| Formula | Space group | Functional | Result |
|---|---|---|---|
| Ag2TeS3 | Cc | r²SCAN | tellurium electric field gradient (V_zz) -33.2 ×10²¹ V/m²; asymmetry parameter of the electric field gradient at Te 0.12 |
| La5Pt5Au2 | C2/m | r²SCAN | 5d-projected local density of states at the Fermi level per eV per lanthanum atom 0.75; 4f-projected local density of states at the Fermi level per eV per lanthanum atom 0.079; 5d-projected local density of states at the Fermi level per eV per platinum atom 0.16; 5d-projected local density of states at the Fermi level per eV per gold atom 0.064 |
| TiRh5Ga2 | I4/mmm | r²SCAN | ρλ product along the least favorable axis 26.3 ×10⁻¹⁶ Ω m² |
| Sc2CoPt | Fm-3m | r²SCAN | electronic DOS at the Fermi energy 0.31 per eV per atom |
| AgScSe2 | P-3m1 | r²SCAN | electron density-of-states effective mass 1.6 m0; effective density of states at the conduction band edge at 300 K 4.8e+19 per cm³; energy of the next conduction band above the lowest one 1.40 eV; hole effective mass m_p* 0.39 m0; m_dh* 0.69 m0; effective DOS N_v (T = 300 K) 1.5e+19 per cm³ |
| Tl4PoSe5 | I4/m | r2SCAN+rVV10 | volume-normalised absorption cross-section of a small spherical particle in water over 400–700 nm 17 μm²/μm³; volume-normalised absorption cross-section of a small spherical particle in water over 700–1350 nm 3.4 μm²/μm³ |
| Mg2Rh3Al9 | C2/c | r²SCAN | plasma frequency 3.38 eV; rms Fermi velocity ⟨v_F²⟩^(1/2) 4.60 ×10⁵ m/s; bulk resistivity × electron mean free path 21.9 ×10⁻¹⁶ Ω m²; lowest free-carrier plasma energy 2.35 eV; ω_p,max 3.89 eV; ρλ product along the best axis 17.9 ×10⁻¹⁶ Ω m² |
| Pd2InS3 | P-3m1 | r²SCAN | calculated bandgap 0.00 eV |
| Ti2VO4 | Fdd2 | r2SCAN+U | C44 79.9 GPa; C55 96.5 GPa; C66 98.5 GPa |
| In6MoO12 | R-3 | r²SCAN | mean atoms-in-molecules (AIM) charge on In 2.00 e; mean atoms-in-molecules (AIM) charge on Mo 2.91 e; mean atoms-in-molecules (AIM) charge on O -1.24 e |
| La5BiSb4 | Immm | r2SCAN+rVV10 | La 5d electron count per atom (filled states) 1.9; La 4f electron count per atom (filled states) 0.2; La 4f-band center vs. E_F (occupied states) -1.14 eV; Bi 6s electron count per atom (filled states) 1.6; Bi 6s-band center vs. E_F (occupied states) -10.12 eV; Bi 6p electron count per atom (filled states) 3.7 |
| C14H17Cl3CuN2O2 | P-1 | r2SCAN+rVV10 | enthalpy of formation -0.18 eV/atom |